With harmonic transition-state theory on r2SCAN+rVV10//rev-vdW-DF2, we obtain for SiH<sub>3</sub>OH(a) → SiH<sub>3</sub>(a) + OH(a) on the molybdenum (321) surface (remark: the same calculation in rev-vdW-DF2 missed its lab check on barriers; it probably has a faster way to split) a base-10 logarithm of the forward reaction rate constant in s⁻¹ at 200 °C of 9.6, a base-10 logarithm of the forward reaction rate constant in s⁻¹ at 300 °C of 10.1, a base-10 logarithm of the forward reaction rate constant in s⁻¹ at 400 °C of 10.6, a log10 of the reverse reaction rate per site in s⁻¹ at unit coverages and 300 °C of -2.1 and a log₁₀ of the surface reaction probability per collision from the gas phase at 300 °C of 0.0. Calculations on the CH<sub>3</sub>C(C)CH<sub>3</sub>* + O* → CH<sub>3</sub>C(C)CH<sub>2</sub>* + OH* step on the (0001) surface of Ru with harmonic transition-state theory on rev-vdW-DF2 (remark: this method missed its lab check on barriers) yield a log10 of the forward rate coefficient in s⁻¹ per surface site at 200 °C, for unit coverages of the reactants of 0.1, a log10 of the forward rate coefficient in s⁻¹ per surface site at 300 °C, for unit coverages of the reactants of 2.3, a log10 of the forward rate coefficient in s⁻¹ per surface site at 400 °C, for unit coverages of the reactants of 3.9 and a log10 of the reverse reaction rate per site in s⁻¹ at unit coverages and 300 °C of 6.0. Calculations on the HI(a) → H(a) + I(a) dissociation step on the Al/Ni-terminated NiAl(110) facet with harmonic transition-state theory on rev-vdW-DF2 (remark: this method missed its lab check on barriers; no saddle, as the path falls straight to the products) yield a base-10 logarithm of the forward reaction rate constant in s⁻¹ at 200 °C of 12.3, a base-10 logarithm of the forward reaction rate constant in s⁻¹ at 300 °C of 12.3, a base-10 logarithm of the forward reaction rate constant in s⁻¹ at 400 °C of 12.3, a log10 of the reverse reaction rate per site in s⁻¹ at unit coverages and 300 °C of 0.3 and a log₁₀ of the surface reaction probability per collision from the gas phase at 300 °C of 0.0. Calculations on the surface reaction CH<sub>3</sub>NCH<sub>2</sub>* → CH<sub>3</sub>NCH* + H* on the Si-terminated IrSi(011) surface (axes b < a < c) with harmonic transition-state theory on optB88-vdW//rev-vdW-DF2 (remark: the same calculation in rev-vdW-DF2 missed its lab check on barriers) yield a base-10 logarithm of the forward reaction rate constant in s⁻¹ at 200 °C of 9.8, a base-10 logarithm of the forward reaction rate constant in s⁻¹ at 300 °C of 10.4, a base-10 logarithm of the forward reaction rate constant in s⁻¹ at 400 °C of 10.8, a log10 of the reverse reaction rate per site in s⁻¹ at unit coverages and 300 °C of 7.8 and a log₁₀ of the surface reaction probability per collision from the gas phase at 300 °C of 0.0. Calculations on the elementary step CH<sub>3</sub>CH(CH)OH* + * → CH<sub>3</sub>C(CH)OH* + H* on Rh(111) with harmonic transition-state theory on RPBE//rev-vdW-DF2 yield a base-10 logarithm of the forward reaction rate constant in s⁻¹ at 200 °C of 9.8, a base-10 logarithm of the forward reaction rate constant in s⁻¹ at 300 °C of 10.4, a base-10 logarithm of the forward reaction rate constant in s⁻¹ at 400 °C of 10.9 and a log10 of the reverse reaction rate per site in s⁻¹ at unit coverages and 300 °C of 8.1. Calculations on CHCN(a) → CH(a) + CN(a) on the tungsten (110) surface with harmonic transition-state theory on rev-vdW-DF2 (remark: this method missed its lab check on barriers) yield a base-10 logarithm of the forward reaction rate constant in s⁻¹ at 200 °C of 9.8, a base-10 logarithm of the forward reaction rate constant in s⁻¹ at 300 °C of 10.4, a base-10 logarithm of the forward reaction rate constant in s⁻¹ at 400 °C of 10.8 and a log10 of the reverse reaction rate per site in s⁻¹ at unit coverages and 300 °C of -1.1. Calculations on the reaction Ti(NH)Cl4* → Ti(HCl)NCl3* on N/Ti-terminated TiN(100) with harmonic transition-state theory on RPBE//rev-vdW-DF2 (remark: no saddle was found on the path) yield a base-10 logarithm of the forward reaction rate constant in s⁻¹ at 200 °C of 0.4, a base-10 logarithm of the forward reaction rate constant in s⁻¹ at 300 °C of 2.8 and a base-10 logarithm of the forward reaction rate constant in s⁻¹ at 400 °C of 4.6. Calculations on the Si<sub>3</sub>H<sub>8</sub>* ⟶ SiH<sub>3</sub>SiH<sub>2</sub>SiH<sub>2</sub>* + H* dissociation on the mixed Ru/Si-terminated (110) facet of RuSi (CsCl type) with harmonic transition-state theory on RPBE//rev-vdW-DF2 (remark: an adsorbate has partly split; the surface itself rearranges; it probably has a faster way to split) yield a base-10 logarithm of the forward reaction rate constant in s⁻¹ at 200 °C of 4.5, a base-10 logarithm of the forward reaction rate constant in s⁻¹ at 300 °C of 5.8, a base-10 logarithm of the forward reaction rate constant in s⁻¹ at 400 °C of 6.8 and a log10 of the reverse reaction rate per site in s⁻¹ at unit coverages and 300 °C of 6.4.